First-principles data

When a regular arsenic-arsenic bond near the interface of Al2O3 with the arsenic-terminated (001) face of In0.5Ga0.5As (1.2 Å into the In0.5Ga0.5As from interface 2, the lower As-terminated (001) face of In0.5Ga0.5As against Al2O3, at a site bonded to 1 Al + 1 As + 1 Ga + 1 In) is calculated with hybrid DFT (HSE06) (remark: one site in one model; this method missed its lab check), the isotropic 75As hyperfine splitting constant of the atom bearing the most spin density, in the +1 charge state is 55.1 MHz.

When As substituting for In near the interface of Al2O3 with In-terminated InAs(001) (6.8 Å into the InAs from interface 1, the upper cation-terminated (001) face of InAs against Al2O3, at a site bonded to 4 As) is calculated with hybrid DFT (HSE06) (remark: one site in one model; this method missed its lab check), the isotropic 75As hyperfine splitting constant of the atom bearing the most spin density, in the +1 charge state is 229.1 MHz.